gaseous Cu(OtBu) (name: (tert-butoxo)copper) was studied in binary-encounter-Bethe (BEB) theory on G0W0 levels//ωB97X-D3(BJ) (remark: not checked against measurements), where its total ionisation cross section σ_ion for 70 eV electrons equals 17.5 Å², its total ionisation cross section σ_ion for 100 eV electrons equals 17.6 Å², its total ionisation cross section σ_ion for 200 eV electrons equals 15.0 Å², its total ionisation cross section σ_ion for 500 eV electrons equals 9.50 Å² and its total ionisation cross section σ_ion for 1000 eV electrons equals 5.99 Å².
Within binary-encounter-Bethe (BEB) theory on G0W0 levels//ωB97X-D3(BJ), gaseous CuH(vtms) (name: hydrido(vinyltrimethylsilane)copper) (remark: not checked against measurements) is found to have a total ionisation cross section σ_ion for 70 eV electrons of 21.5 Å², a total ionisation cross section σ_ion for 100 eV electrons of 21.2 Å², a total ionisation cross section σ_ion for 200 eV electrons of 17.6 Å², a total ionisation cross section σ_ion for 500 eV electrons of 10.9 Å² and a total ionisation cross section σ_ion for 1000 eV electrons of 6.81 Å².
gaseous MoO2H(iPr-amd) (name: (N,N'-diisopropylacetamidinato)hydridodioxomolybdenum) was studied in binary-encounter-Bethe (BEB) theory on G0W0 levels//ωB97X-D3(BJ) (remark: not checked against measurements), where its total ionisation cross section σ_ion for 70 eV electrons equals 34.3 Å², its total ionisation cross section σ_ion for 100 eV electrons equals 33.8 Å², its total ionisation cross section σ_ion for 200 eV electrons equals 27.3 Å², its total ionisation cross section σ_ion for 500 eV electrons equals 16.3 Å² and its total ionisation cross section σ_ion for 1000 eV electrons equals 9.91 Å².
gaseous YOF (name: fluorooxoyttrium) was studied in binary-encounter-Bethe (BEB) theory on G0W0 levels//ωB97X-D3(BJ) (remark: not checked against measurements), where its total ionisation cross section σ_ion for 70 eV electrons equals 8.44 Å², its total ionisation cross section σ_ion for 100 eV electrons equals 8.47 Å², its total ionisation cross section σ_ion for 200 eV electrons equals 7.11 Å², its total ionisation cross section σ_ion for 500 eV electrons equals 4.39 Å² and its total ionisation cross section σ_ion for 1000 eV electrons equals 2.71 Å².